- the gas-phase dissociation Pt(CO)3⁻ → Pt(CO)2⁻ + CO: ωB97M-V//ωB97X-D3(BJ) (remark: not checked against measurements) dissociation energy at 0 K 1.21 eV
- CBr2⁻ + H dissociation channel of isolated CHBr2⁻: ωB97M-V//ωB97X-D3(BJ) (remark: not checked against measurements) dissociation energy at 0 K 3.53 eV
- gas-phase dissociation NClBr⁻ (in loosely held pieces) → NBr⁻ (as loosely held pieces) + Cl: ωB97M-V//ωB97X-D3(BJ) (remark: not checked against measurements) dissociation energy at 0 K 3.12 eV
- the gas-phase dissociation SeH(NCO)⁺ → Se(NCO) + H⁺: ωB97M-V//ωB97X-D3(BJ) (remark: not checked against measurements) dissociation energy at 0 K 7.29 eV
- the gas-phase dissociation GaMeBr⁺ → GaBr⁺ + CH3: ωB97M-V//ωB97X-D3(BJ) (remark: not checked against measurements) dissociation energy at 0 K 3.58 eV
- fragmentation of gaseous BiF2⁺ to BiF⁺ and a neutral F atom: ωB97M-V//ωB97X-D3(BJ) (remark: not checked against measurements) dissociation energy at 0 K 3.42 eV
- gas-phase dissociation BMe2(OAc)⁺ → BMe2⁺ + OAc: ωB97M-V//ωB97X-D3(BJ) (remark: not checked against measurements) dissociation energy at 0 K 2.26 eV
- the gas-phase dissociation ZnEt(CF3)⁺ → Zn(CF3)⁺ + C2H5: ωB97M-V//ωB97X-D3(BJ) (remark: not checked against measurements) dissociation energy at 0 K 1.89 eV